DFT results

| Crystal | Symmetry | Case | Functional | on-site force constant along the stiffest axis (all other atoms fixed) [eV/Å²] | on-site IFC (intermediate axis, other atoms fixed) [eV/Å²] | Lowest eigenvalue of the single-atom Hessian (all other atoms frozen) [eV/Å²] |
|---|---|---|---|---|---|---|
| 4H-SiC | P63mc | B on Si's site next to Cl on C's site, 4H polytype, charge +1, C1 symmetry, atom: the defect's B, with 3 C as neighbours | DFT (r2SCAN) | 22.4 | 21.4 | 12.7 |
| wurtzite GaN | P63mc | Be replacing Ga paired with a F interstitial, charge -1, Cs symmetry, atom: the defect's F, with 1 Be, 3 N and 4 Ga as neighbours | DFT (r2SCAN) | 21.6 | 6.22 | 5.29 |